Calculated properties

Compound  Case  Method  Remark  Mean Born effective charge of Gd along a [e]  Mean Born effective charge of Gd along b [e]  Mean Born effective charge of Gd along c [e]  Mean Born effective charge of Sc along a [e]  Mean Born effective charge of Sc along b [e]  Mean Born effective charge of Sc along c [e]
GdScO3 (perovskite)  (111) layer biaxially strained by +2%, P21/c space group, pseudocubic axes a, b, c sorted from shortest to longest  PBEsol on r2SCAN+rVV10 geometries  not checked against measurements  4.05  4.05  3.48  4.09  4.09  3.93